r2SCAN+rVV10 predicts that NH2-functionalized reconstructed α-cristobalite SiO2(101) after adsorbing 3.7 HF per square nanometre (surface unit cell of 1.63 nm²) (remark: the surface is metastable, as it has a lower form) has a vacuum level offset between the modified and unmodified surfaces (modified minus unmodified), referenced to the bulk-like region of the slab of 0.38 eV.
HSE06//r2SCAN+rVV10 gives SnO2(110) (rutile, initially clean) + 7.0 HBr(ads) per nm² (surface unit cell of 1.29 nm²) (remark: a rebuilt layer, which a real surface needn't reach; sensitive to the slab's thickness) a vacuum level offset between the modified and unmodified surfaces (modified minus unmodified), referenced to the bulk-like region of the slab of 1.28 eV.
HSE06//r2SCAN+rVV10 gives O adsorbed at 0.8 per nm² on Ge(100)-(2×1) with one H terminating each dimer atom (surface unit cell of 1.28 nm²) (remark: r2SCAN+rVV10 missed its lab check on level shifts) a vacuum level offset between the modified and unmodified surfaces (modified minus unmodified), referenced to the bulk-like region of the slab of 0.03 eV.
rev-vdW-DF2//r2SCAN+rVV10 predicts that initially clean monoclinic WO3(001) with 2.8 O per nm² each replaced by 2 Cl (surface unit cell of 1.08 nm²) has a vacuum level offset between the modified and unmodified surfaces (modified minus unmodified), referenced to the bulk-like region of the slab of 0.31 eV.
rev-vdW-DF2//r2SCAN+rVV10 gives hydroxylated monoclinic ZrO2(001), with 7.5 bridging OH per nm², after adsorbing 3.7 HCl per nm² (1.07 nm² cell) a vacuum level offset between the modified and unmodified surfaces (modified minus unmodified), referenced to the bulk-like region of the slab of 1.22 eV.
HSE06//r2SCAN+rVV10 gives O/InP(110) with 12.2 O atoms nm⁻² adsorbed on the originally clean surface (surface unit cell of 1.47 nm²) (remark: a rebuilt layer, which a real surface needn't reach; r2SCAN+rVV10 missed its lab check on level shifts) a vacuum level offset between the modified and unmodified surfaces (modified minus unmodified), referenced to the bulk-like region of the slab of 0.41 eV.
r2SCAN+rVV10 predicts that TiO2-ended tetragonal SrTiO3(001) after HCl adsorption at 2.5 per nm² on the bare surface (surface unit cell of 1.21 nm²) has a vacuum level offset between the modified and unmodified surfaces (modified minus unmodified), referenced to the bulk-like region of the slab of 1.31 eV.
RPBE//r2SCAN+rVV10 predicts that hydroxylated α-Al2O3(1-102), with 4.1 terminal OH and 4.1 bridging OH per nm², after replacing 8.2 OH per nm² by Br (surface unit cell of 1.22 nm²) (remark: a rebuilt layer, which a real surface needn't reach; the starting surface has a lower form) has a vacuum level offset between the modified and unmodified surfaces (modified minus unmodified), referenced to the bulk-like region of the slab of 1.80 eV.